Simulation summary

crystal & system & functional & Bader charge of the Zr atom [e] & total Bader charge of the ligands [e] & outward displacement of the Zr atom [Å] & length of the Zr atom's shortest bond to the surface [Å] & number of the Zr atom's remaining bonds to the surface \\
\hline
β-ZrF4(100) & top Zr atom (originally bonded to 6 F) carrying 3 I (the surface has 3 F fewer), 1.54 nm² cell & r2SCAN+rVV10 & 2.53 & -1.46 & 0.10 & 2.06 & 4 \\